Simulation summary

HSE06 on r²SCAN geometries run on a-InGaZnO4 at a low density of 5.24 g/cm³, O atom (neighbours Zn at 1.95 Å (which has 4 O), Zn at 1.95 Å (4 O), In at 2.16 Å (5 O), In at 2.29 Å (4 O); 4.57 Å from the defect) at an O vacancy holding one H (charge 0; as H on metal; the missing O was bonded to 1 In, 1 Ga and 1 Zn; nearest metals Zn at 1.9 Å, In at 2.3 Å, Ga at 3.2 Å, In at 3.7 Å and In at 3.8 Å) (remark: a learned potential made the glass; it may ionize in a larger cell; this form is never the stable one in HSE06) finished: net s spin on the atom (in its PAW sphere) = 0.013 electrons, net p spin on the atom (in its PAW sphere) = 0.000 electrons